[DFT (LDA)] ordered CoNiSn0.5Si3.5 (space group Fmm2, no. 42), at the lattice parameters of Co2Ni2Si7Ge: calculated bandgap energy = 0.00 eV
[DFT (LDA)] BiLiSe3 (space group R-3c, no. 167): calculated bandgap energy = 0.00 eV